Calculated properties

1. ordered ScP0.5As0.5 in P6_3/mmc, no. 194: DFT (PBEsol) density of states within about 0.4 eV of the Fermi level 0.201 states/eV per atom
2. PtIrSr6 in P-31c, no. 163, neutral Sr(Pt) center, supercell size: 32 atoms: SCAN+rVV10 density of states within about 0.4 eV of the Fermi level 0.654 states/eV per atom
3. In3ZrHf3 in P6_3/m, no. 176: hybrid DFT (HSE06) density of states within about 0.4 eV of the Fermi level 0.479 states/eV per atom
4. SnGa2Sc5 in Fmmm, no. 69, neutral Sc(Ga) center, supercell size: 32 atoms: DFT (r2SCAN) density of states within about 0.4 eV of the Fermi level 1.011 states/eV per atom